DFT results

β-Si3N4(0001) surface terminated with 6.0 NH2 and 6.0 NH per nm², band of the wag of CH2 bonded to C and N (mixed with the umbrella of CH3 bonded to C; one mode per cell) at the reacting site after the step N-Hf(NH2)(NEtMe)2* + NH3 → N-Hf(NH2)2(NEtMe)* + HNEtMe (earlier: Hf(NEtMe)4 binds at N-H and loses NEtMe as HNEtMe, then NH3 replaces the grafted group's NEtMe with NH2, releasing HNEtMe), in-plane cell area of 1.5 nm² by DFT-PBEsol (remark: not checked against measurements; the product may have lower forms) -> IR band intensity per simulation cell (electric field along the surface normal) 0.7 km/mol
(2×2) phase of fcc-site O on Ir(111) at 1/4 ML coverage, Al atom (in C3H9AlN; bonded to N, and to O and 2 Ir of the surface) of reacted AlH3(NMe3) (split into C3H11AlN (on Ir and O) and H (on Ir)), surface coverage 0.98 nm⁻² by RPBE ΔSCF on r2SCAN+rVV10 geometries (remark: not checked against measurements; other products may be lower) -> core-level Al 2p3/2 binding-energy shift (relative to Al bonded to 3 H and N in gaseous AlH3(NMe3), after adding the adsorbate-free surface's work function) 0.13 eV
reaction AlH2(Me-amd)* → AlH2* + Me-amd* on Al-terminated NiAl(100), Me-amd: N,N'-dimethylacetamidinate by rev-vdW-DF2 (remark: this method missed its lab check; the barrier may be far too high, as the path may not begin at the reactant's lowest pose) -> transition-state energy relative to the adsorbed reactant 0.84 eV, transition-state energy relative to the gas-phase reactant -2.86 eV
regular Si–O bond in the interfacial region of SiO2 on Si(001), 0.7 Å into the amorphous SiO2 from interface 1, total charge 0, reaction: among the atoms of Si-O + HCl, a step that breaks Cl-H and forms Si-Cl and O-H by DFT-HSE06 (remark: one path at one site in one model; not checked against measurements) -> EIS − E(site⁰) − E(HCl, gas) 0.02 eV, energy of the final state with respect to the neutral site plus free HCl 1.50 eV
HfO2 (Pca21, #29), complex of Zr incorporated on the Hf sublattice and C incorporated on the O sublattice, charge -1, spin 1/2, on the O site with 4 Hf at a mean 2.18 Å, about C1 symmetry, nucleus: O with 3 Hf at 2.14 to 2.22 Å and 1 Zr at 2.27 Å, 2.53 Å from the atom with the most spin by r2SCAN on HSE06 geometries (remark: this charge is never the stable one; the electron may be partly the host's own) -> e²qQ/h for ¹⁷O 1.08 MHz, spin density integrated over the atom's Voronoi cell 0.059 electrons
low quartz (SiO2), complex of a missing O atom and Mg incorporated on the Si sublattice, M_tot = 0 μ_B at q = 0, M_tot = 1 μ_B at q = -1, metastable state at q = 0 by DFT-HSE06 (remark: it has rearranged away from the named sites; the carrier changes its orbital on the way; one vibration describes it poorly; such barriers missed their lab check, and real ones can be far lower) -> nonradiative electron capture barrier in the Marcus approximation, charge state 0 before capture 0.09 eV, classical hole trapping barrier from configuration-coordinate potential energy curves, defect charge -1 before capture 1.00 eV, Marcus hole-capture barrier, q = -1 0.23 eV
amorphous GaZnO_x (Ga/Zn = 1/5), H atom (of a hydroxyl; nearest O at 0.966 and 2.23 Å; its O has Zn at 1.99 Å (which has 4 O), Zn at 2.03 Å (4 O), Zn at 2.31 Å (5 O)) at an O vacancy holding two H (charge +2; as one H on metal and a hydroxyl; the missing O was bonded to 4 Zn; nearest metals Zn at 1.9 Å, Zn at 1.9 Å, Zn at 2.3 Å, Zn at 2.9 Å and Zn at 3.1 Å) by LAK on r2SCAN geometries (remark: such values missed their lab check, which had only other elements; a learned potential made the glass) -> nuclear quadrupole coupling constant C_Q of ²H 0.305 MHz, asymmetry parameter η of the electric field gradient tensor 0.06
Nb3Al (Pm-3n), free-standing 1.76 nm thick (100) film, 13 atomic layers, both faces Al/Nb-terminated by RPBE on rescaled r2SCAN geometries (remark: not checked against measurements) -> excess energy with respect to bulk at 0 K with metallic aluminum as the reference for surplus atoms 0.217 eV atom⁻¹, 0 K surface excess energy per nominal area with a metallic Al reservoir for off-stoichiometric atoms 1.70 J/m²